Within binary-encounter-Bethe (BEB) theory on Hartree-Fock orbitals with an ωB97M-V threshold, gaseous Hf(NMe2)(OMe) (name: (dimethylamido)(methoxo)hafnium) (remark: not checked against measurements; Hartree-Fock's electronic state may differ from DFT's) is found to have a k_iz (Maxwellian, T_e = 2 eV) of 2.4e-15 m³/s, a k_iz (Maxwellian, T_e = 3 eV) of 1e-14 m³/s, a k_iz (Maxwellian, T_e = 5 eV) of 3.9e-14 m³/s and a k_iz (Maxwellian, T_e = 10 eV) of 1.5e-13 m³/s. Within binary-encounter-Bethe (BEB) theory on Hartree-Fock orbitals with an ωB97M-V threshold, gaseous MoCl3(PMe3)2 (name: trichlorobis(trimethylphosphine)molybdenum) (remark: not checked against measurements; Hartree-Fock's electronic state may differ from DFT's) is found to have a k_iz (Maxwellian, T_e = 2 eV) of 1.1e-15 m³/s, a k_iz (Maxwellian, T_e = 3 eV) of 8.3e-15 m³/s, a k_iz (Maxwellian, T_e = 5 eV) of 5.2e-14 m³/s and a k_iz (Maxwellian, T_e = 10 eV) of 2.7e-13 m³/s. Within binary-encounter-Bethe (BEB) theory on Hartree-Fock orbitals with an ωB97M-V threshold, gaseous Sn(CF3) (name: (trifluoromethyl)tin) (remark: not checked against measurements) is found to have a k_iz (Maxwellian, T_e = 2 eV) of 5.5e-16 m³/s, a k_iz (Maxwellian, T_e = 3 eV) of 2.9e-15 m³/s, a k_iz (Maxwellian, T_e = 5 eV) of 1.4e-14 m³/s and a k_iz (Maxwellian, T_e = 10 eV) of 5.8e-14 m³/s. gaseous Pt(CO)2(PH3) (name: dicarbonyl(phosphine)platinum) was studied in binary-encounter-Bethe (BEB) theory on Hartree-Fock orbitals with an ωB97M-V threshold (remark: not checked against measurements; Hartree-Fock's electronic state may differ from DFT's), where its k_iz (Maxwellian, T_e = 2 eV) equals 5.2e-16 m³/s, its k_iz (Maxwellian, T_e = 3 eV) equals 3.6e-15 m³/s, its k_iz (Maxwellian, T_e = 5 eV) equals 2.1e-14 m³/s and its k_iz (Maxwellian, T_e = 10 eV) equals 1.1e-13 m³/s. Within binary-encounter-Bethe (BEB) theory on Hartree-Fock orbitals with an ωB97M-V threshold, gaseous BClBr2 (name: dibromochloroborane) (remark: not checked against measurements) is found to have a k_iz (Maxwellian, T_e = 2 eV) of 2.4e-16 m³/s, a k_iz (Maxwellian, T_e = 3 eV) of 2.3e-15 m³/s, a k_iz (Maxwellian, T_e = 5 eV) of 1.6e-14 m³/s and a k_iz (Maxwellian, T_e = 10 eV) of 8.7e-14 m³/s. gaseous W(CO)4(PF3) (name: tetracarbonyl(trifluorophosphine)tungsten) was studied in binary-encounter-Bethe (BEB) theory on Hartree-Fock orbitals with an ωB97M-V threshold (remark: not checked against measurements; its ionization threshold is unsure; Hartree-Fock's electronic state may differ from DFT's), where its k_iz (Maxwellian, T_e = 2 eV) equals 7.5e-16 m³/s, its k_iz (Maxwellian, T_e = 3 eV) equals 4.5e-15 m³/s, its k_iz (Maxwellian, T_e = 5 eV) equals 2.4e-14 m³/s and its k_iz (Maxwellian, T_e = 10 eV) equals 1.2e-13 m³/s. gaseous TaF2Cl3 (name: trichlorodifluorotantalum) was studied in binary-encounter-Bethe (BEB) theory on Hartree-Fock orbitals with an ωB97M-V threshold (remark: not checked against measurements; Hartree-Fock's electronic state may differ from DFT's), where its k_iz (Maxwellian, T_e = 2 eV) equals 9e-17 m³/s, its k_iz (Maxwellian, T_e = 3 eV) equals 1.2e-15 m³/s, its k_iz (Maxwellian, T_e = 5 eV) equals 1.1e-14 m³/s and its k_iz (Maxwellian, T_e = 10 eV) equals 7.4e-14 m³/s. gaseous SnF2Br (name: bromodifluorotin) was studied in binary-encounter-Bethe (BEB) theory on Hartree-Fock orbitals with an ωB97M-V threshold (remark: not checked against measurements), where its k_iz (Maxwellian, T_e = 2 eV) equals 1.3e-16 m³/s, its k_iz (Maxwellian, T_e = 3 eV) equals 1.3e-15 m³/s, its k_iz (Maxwellian, T_e = 5 eV) equals 9.4e-15 m³/s and its k_iz (Maxwellian, T_e = 10 eV) equals 5.3e-14 m³/s.